compound  case  theory  remark  segregation energy from the film's middle (negative if favorable) [eV per Ca]
vacuum-separated Hf0.5Zr0.5O2 (-111) slab containing 6 cation layers and constructed from the monoclinic structure (space group P21/c)  Hf and Zr in alternate planes, bare, 1 Ca on Hf sites and 1 O vacancy per 44 Å² cell, dopants in the outermost cation layer  PBEsol on r2SCAN+rVV10 geometries  the same calculation in r2SCAN+rVV10 missed its lab check  -2.022